{"compound": "amorphous In-Ga-Zn oxide (In:Ga:Zn = 10:1:1)", "system": "6 Zn atoms, defect-free, quenched sample 6", "method": "r2SCAN meta-GGA", "remark": "not checked against measurements; a learned potential made the glass", "standard deviation of the initial-state Zn 1s core-level shift across atoms [eV]": 0.26, "min. Zn 1s ΔEB (initial state, vs. mean) [eV]": -0.51, "maximum initial-state Zn 1s binding-energy shift relative to the mean over these atoms [eV]": 0.40}